Calculated properties

HSE run on AuCu5Sn4 (P1), neutral Cu vacancy (next to 4 Cu and 6 Sn), 30-atom cell finished: density of states within about 0.4 eV of the Fermi level = 0.274 states/eV per atom